Computed values

| Compound | Symmetry | Functional | Net magnetic moment [μB/atom] |
|---|---|---|---|
| intermetallic Nb2V5Cu3 | No. 11 | r2SCAN meta-GGA | 0.0 |